Calculated properties

| formula | space group | case | method | remark | result | measured |
|---|---|---|---|---|---|---|
| C₂CoNi | No. 6 | - | PBEsol | - | R(589 nm) 57.94 %; n(589 nm) 2.639; k (589 nm) 3.443; n(193 nm) 2.173; k (193 nm) 2.028 | - |
| AlAu₂GaY | No. 129 | - | r2SCAN | - | R(589 nm) 53.30 %; n(589 nm) 2.000; k (193 nm) 2.116 | - |
| AgGaO₄Zn₂ | No. 40 | - | PBEsol | doubtful: it relaxed to a cell whose proportions differ from the given one's by over 8% | R(589 nm) 14.28 %; n(589 nm) 2.084; k (589 nm) 0.462; n(193 nm) 2.067; k (193 nm) 0.716 | - |
| tetragonal RuTa | - | +0.75% uniaxial strain parallel to [001] | r2SCAN | - | R(589 nm) 49.88 %; n(589 nm) 3.955; k (589 nm) 2.648; n(193 nm) 1.465; k (193 nm) 3.310 | - |
| CuOPTh | No. 129 | -1% equibiaxial strain in (110) | r2SCAN | - | R(589 nm) 41.54 %; n(589 nm) 4.279; k (589 nm) 1.189; n(193 nm) 2.485; k (193 nm) 1.694 | - |
| IrTi | No. 221 | - | r2SCAN+rVV10 | - | R(589 nm) 42.43 %; n(589 nm) 3.678; k (589 nm) 1.916; n(193 nm) 1.067; k (193 nm) 2.555 | - |
| Mg2Y3 | P4/mmm | at 3 GPa | optPBE-vdW | - | R(589 nm) 56.63 %; n(589 nm) 2.801; k (589 nm) 3.375; k (193 nm) 2.119 | - |
| PoS₂Sn₆Te₃ | No. 12 | under uniaxial strain of +2.25% in the [010] direction, other dimensions fixed | PBEsol | - | R(589 nm) 72.45 %; n(589 nm) 3.555; k (589 nm) 5.556; n(193 nm) 1.288; k (193 nm) 1.891 | - |
| GeNi₂SiSr₂ | No. 99 | - | PBEsol | - | R(589 nm) 51.17 %; n(589 nm) 1.612; k (589 nm) 2.526; n(193 nm) 1.467; k (193 nm) 1.384 | - |
| Mg₅Si₃Sr₂ | No. 99 | - | r2SCAN | - | R(589 nm) 47.51 %; n(589 nm) 3.950; k (589 nm) 2.366; n(193 nm) 0.636; k (193 nm) 1.849 | - |
| D022 NbPd₃ | No. 139 | -1.2% equibiaxial strain in (001) | r2SCAN | - | R(589 nm) 54.45 %; n(589 nm) 4.737; k (589 nm) 2.948; n(193 nm) 0.937; k (193 nm) 2.295 | - |
| CCl₆TeZn₆ | No. 123 | - | r2SCAN | - | R(589 nm) 19.06 %; n(589 nm) 2.417; k (589 nm) 0.519; n(193 nm) 1.868; k (193 nm) 1.333 | - |
| BaYPdNiO5 | P4mm | - | r2SCAN | - | R(589 nm) 39.64 %; n(589 nm) 1.840; k (589 nm) 2.032; n(193 nm) 2.027; k (193 nm) 0.740 | - |
| Cr | No. 229 | +0.5% equibiaxial strain in (001) | PBEsol | - | R(589 nm) 62.29 %; n(589 nm) 4.420; n(193 nm) 0.996 | unstrained Cr (Im-3m): refractive index 3.19 (at 633 nm) |
| CuN₂P | No. 122 | -2.4% uniaxial strain parallel to [001] | HSE06+BSE | - | R(589 nm) 17.11 %; n(589 nm) 2.411 | - |
| O₇SSn₄ | No. 146 | - | CAM-B3LYP | - | R(589 nm) 11.84 %; n(589 nm) 2.050; k (589 nm) 0.000; n(193 nm) 2.344; k (193 nm) 0.261 | - |